{"compound": "CoRh", "space_group": "P4/mmm", "system": "(110) slab, 5.6 Å film", "method": "PBE", "work function [eV]": 4.84}
{"compound": "Zn4TiSiO8", "space_group": "F-43m", "method": "HSE06", "calculated band gap [eV]": 4.47}
{"compound": "SnSi2", "space_group": "I-4m2", "system": "(100) slab, 6.1 Å film, hydrogen-capped", "method": "PBE0@PBE", "electron affinity [eV]": 2.95}
{"compound": "CrFe4B2Si", "space_group": "I4/mcm", "method": "PBE", "density of states within about 0.4 eV of the Fermi level [states/eV per atom]": 0.915, "spin polarisation near the Fermi level [%]": -16.05, "largest spin moment on one atom [μB]": 1.406}
{"compound": "SrMg", "space_group": "Pm-3m", "system": "(110) surface, 17.8 Å film", "method": "revPBE", "remark": "doubtful: it includes the strain energy of another functional's geometry", "surface energy [J/m2]": 0.45}
{"compound": "Co2AlSi2", "space_group": "P-3m1", "system": "(11-20) slab, 5.8 Å film", "method": "PBE", "remark": "doubtful: it includes the strain energy of another functional's geometry", "surface energy [J/m2]": 1.70}
{"compound": "Nb4C2PS", "space_group": "P-6m2", "system": "N_C defect, under +2.4% of biaxial strain in the (0001) plane, 1 in 8", "method": "RPBE", "density of states within about 0.4 eV of the Fermi level [states/eV per atom]": 0.416}
{"compound": "ordered AlP0.5Sb0.5", "space_group": "P-4m2", "method": "PBEsol", "lattice constant a [Å]": 4.105, "lattice constant c [Å]": 5.828, "density [g/cm³]": 3.494, "mean distance to the nearest neighbour [Å]": 2.473, "mean distance from P to its 4 nearest neighbours [Å]": 2.425}
{"compound": "Ti2Te2P", "space_group": "R-3m", "method": "rev-vdW-DF2", "density of states within about 0.2 eV of the Fermi level [states/eV per atom]": 0.465}
{"compound": "WGeSi", "space_group": "I4mm", "system": "(110) slab, 11.5 Å film", "method": "PBE", "mean distance to the nearest neighbour [Å]": 2.568, "distance between the film's outermost nuclei [Å]": 9.707, "shortest distance between two atoms [Å]": 2.497}
{"compound": "ordered Mg0.5Zn0.5O", "space_group": "P3m1", "system": "(11-20) slab, 4.9 Å film", "method": "HSE06@PBE", "ionization energy [eV]": 7.12}
{"compound": "In9Al2GaSe12", "space_group": "P31m", "method": "rev-vdW-DF2", "calculated band gap [eV]": 0.49}
{"compound": "cubic GeTe", "space_group": "Fm-3m", "method": "PBEsol", "density of states within about 0.4 eV of the Fermi level [states/eV per atom]": 0.129}
{"compound": "MoReS2Se2", "space_group": "Cm", "method": "LDA", "density of states within about 0.2 eV of the Fermi level [states/eV per atom]": 0.429}
{"compound": "HfVO4", "space_group": "Cmmm", "system": "(100) surface, 6.5 Å film", "method": "LDA", "ionization energy [eV]": 6.16}
{"compound": "β-silicon nitride", "system": "(0001) slab, 7.3 Å film", "measured": "bulk Si3N4 (amorphous): band gap = 5.0 eV (approximate value)", "method": "PBE", "calculated band gap [eV]": 1.86}
{"compound": "wurtzite aluminium phosphide", "space_group": "P6_3mc", "system": "Sn_Al defect, 1 in 18", "method": "PBEsol", "lattice constant a [Å]": 3.895, "lattice constant c [Å]": 6.324, "mean distance from the doped site to its 4 nearest neighbours [Å]": 2.538, "change in volume per atom [%]": 1.131}
{"compound": "wurtzite magnesia", "measured": "MgO (phase not stated): band gap = 7.8 eV (bulk value, approximate)", "method": "LDA", "calculated band gap [eV]": 3.24}
{"compound": "Sr2PbO4-type cadmium orthostannate", "system": "(010) slab, 15.2 Å film", "method": "PBE", "calculated smallest direct gap [eV]": 0.495}
{"compound": "Li4H3O3Br", "space_group": "P2_1/m", "method": "PBEsol", "hole mass (harmonic mean over directions) [m_e]": 3.040}
{"compound": "Au2P3", "space_group": "C2/m", "system": "Te_P defect (4-fold site), 8.33% Te", "method": "PBEsol", "calculated gap between filled and empty levels [eV]": 0.000}
{"compound": "MgZnSiGeO6", "space_group": "R3", "method": "PBEsol", "remark": "doubtful", "hole mass (harmonic mean over directions) [m_e]": 2.696}
{"compound": "Th2Ni17", "space_group": "P6_3/mmc", "system": "V_Th^{×} defect (20-fold site), 38-atom cell, Th-rich", "method": "PET-OMat-S (machine-learned potential)", "formation energy [eV]": 5.79}
{"compound": "Co3Si2", "space_group": "P-6m2", "system": "(11-20) slab, 3.8 Å film", "method": "LDA", "remark": "doubtful", "work function [eV]": 5.09}
{"compound": "marcasite-type osmium diphosphide", "space_group": "Pnnm", "system": "(010) slab, 5.9 Å film", "method": "WC", "electron affinity [eV]": 4.93}
{"compound": "Al2Ga6PAs7", "space_group": "Cm", "method": "PBE", "mean distance from Ga to its 4 nearest neighbours [Å]": 2.475, "mean distance from Al to its 4 nearest neighbours [Å]": 2.473}
{"compound": "Si2C", "space_group": "C2221", "method": "non-SCC DFTB (tight binding)", "volume [Å³/atom]": 14.6}
{"compound": "Cd2Zn3Se4Te", "space_group": "Imm2", "method": "PBE", "bulk modulus [GPa]": 49}
{"compound": "CaGaAl2As", "space_group": "P3m1", "system": "(11-20) slab, 4.2 Å film", "method": "PBE", "electron affinity [eV]": 3.55}
{"compound": "B2 AuZn", "system": "V_Zn^{×} defect, 32-atom cell, Zn-rich", "method": "PBEsol", "formation energy [eV]": 0.71}
{"compound": "TiSi2 (titanium disilicide)", "space_group": "C2/c", "system": "Al_Si defect (12-fold site), 1 in 20", "method": "PBEsol", "density of states within about 0.4 eV of the Fermi level [states/eV per atom]": 0.279}
{"compound": "Hg3S2Se", "space_group": "Cm", "method": "PET-MAD-S 1.6 (machine-learned potential)", "volume [Å³/atom]": 27.3}